First-principles data

According to r²SCAN+rVV10, the band of the La-O stretch of OH bonded to La (one mode per cell) at the reacting site before the step La-O-H* + HfCl4 → La-O-HfCl3* + HCl (earlier: LaCp3 binds at O-H and loses Cp as CpH, then H2O replaces the grafted group's Cp with OH, releasing CpH (twice)) on α-cristobalite SiO2(101) surface with 4.9 single silanol groups per nm² (lateral cell size 1.6 nm²) (remark: such values missed their lab check in r2SCAN+rVV10; other bonds also changed, which the equation doesn't show; less sure, as it couples to atoms that were held) has a band position (harmonic approximation) of 534 1/cm and a harmonic vibrational frequency upon H-to-D isotopic substitution of 527 1/cm.